Calculated properties

- Re(0001) with 1.0×10¹⁴ O/cm² on its terrace, etch step *Re + *O → ReO(g) (the Re is an adatom, and takes O from the terrace), simulation cell with a 1.05 nm² cross-section parallel to the surface: rev-vdW-DF2//r²SCAN+rVV10 (remark: not checked against measurements; the open-shell product is less sure) reaction energy to the separated products 7.23 eV, energy change on desorption of the gaseous product 6.15 eV, E_des of the product from its lowest-energy adsorbed state found 6.41 eV
- bare Mo(110), Ni atom (in C10H9Ni; bonded to 4 C, and to 4 Mo of the surface) of reacted NiCp2 (split into C10H9Ni (on Mo) and H (on Mo)), coverage 0.89 per nm²: r²SCAN ΔSCF on r²SCAN+rVV10 geometries (remark: its lab check passed, but had no case like this; its calibration, in a metal, may not carry over; other products may be lower; less sure for a transition metal in a compound) Ni 2p3/2 binding energy (referenced to the Fermi level, calibrated to one measured line) 853.21 eV
- amorphous phase of In-Ga-Zn-O with 4:2:3 cation stoichiometry, O atom (bonded to 1 Ga and 2 Zn; 3.49 Å from the defect) at an O vacancy (charge 0; the missing O was bonded to 1 In, 1 Ga and 1 Zn; nearest metals Ga at 1.7 Å, Zn at 1.9 Å, In at 2.4 Å, Zn at 3.0 Å and Zn at 3.5 Å): DFT-r2SCAN (remark: not checked against measurements; a learned potential made the glass; with the core hole its sign may differ) ΔEB(O 1s, initial state) with respect to the pristine-film O average -0.98 eV, defect-induced initial-state shift in the O 1s binding energy of the same atom -0.03 eV
- amorphous Al2O3 on amorphous InGaZn4O7, Zn atom (bonded to 3 O at 2.03 to 2.10 Å and 1 C at 2.05 Å; bonded to the added C; 1.1 Å into the amorphous InGaZn4O7 from the interface) at C on O's site with added H (charge -1; 1.6 Å into the amorphous InGaZn4O7 from the interface) in a stack: PBEsol ΔSCF on HSE06 geometries (remark: atoms' shifts narrowly missed their lab check; one small model of the interface) change in the same atom's Zn 2p binding energy on introducing the defect -0.47 eV, contribution of initial-state effects to the zinc 2p XPS shift compared with the same atom without the defect -0.05 eV, final-state (screening) contribution to the Zn 2p binding energy shift relative to the same atom in the defect-free structure -0.42 eV
- an O vacancy with added 2 H near the interface of amorphous HfO2 on amorphous SiO2, 2.0 Å into the amorphous HfO2 from interface 1: DFT-HSE06 (remark: one site in one model; the defect moves or rebonds away from this site; a lower structure may be missing; not checked against measurements) total binding energy with respect to 2 isolated H atoms (positive = stable), with the charge state held at +2 4.62 eV, EB (positive = exothermic binding) from 2 atomic H, midgap EF in a-HfO2 4.62 eV
- Si–C bond breaking by OH⁻ ions in aqueous solution for Si(OH)3–CF3, a cluster model of an unexposed or plasma-treated low-k dielectric film, 3 additional explicit water molecules, 1 M etchant, associative mechanism: LC-ωPBE-D3(BJ)/SMD//B3LYP-D4 (remark: this method missed its lab check) overall free-energy barrier ΔG‡ (25 °C, largest climb from the reactants or any earlier minimum) 51.3 kJ/mol, base-10 logarithm of the per-bond Eyring rate in s⁻¹ at 25 °C and an etchant concentration of 1 mol L⁻¹ 3.8
- reaction Ir(cod)(Cp)* → Ir(cyclo[CCH2CH2CHCHCH2CH2CH])(Cp)* + H* on Ir(211) precovered with 7.7 NH per nm², 1.82 nm² cell, cod: 1,5-cyclooctadiene: RPBE//rev-vdW-DF2 (remark: the clean surface was searched harder than the layer; it binds differently on the clean surface; the top lies below the separated reactants or products) difference in gas-referenced transition-state energy between the covered and clean surfaces (covered − clean) 2.24 eV
- organosilicate glass (SiCOH) with two methyl groups to three Si (modelled as Si27C18O45H54), one H2O molecule, at one cell's bottleneck, in a ring of 12 Si and 12 O atoms, centred 2.22 Å from the nearest atom of the undisturbed glass, closest contact H to H 1.95 Å: r²SCAN on r²SCAN+rVV10 geometries (remark: not checked against measurements; the glass is a bond-switching model; a lower path may be missing) permeation barrier (highest point on the lowest-barrier path through the glass, relative to the free gas) 0.24 eV, activation energy for diffusion, from the most stable site to the top of the easiest path through the glass 0.57 eV